{"formula": "MnTlFrF5", "sg": "Pmmm", "xc": "Hartree-Fock", "net moment [μB per atom]": 0.00}
{"formula": "TaCo7", "sg": "Fm-3m", "xc": "hybrid DFT (HSE06)", "net moment [μB per atom]": 1.45}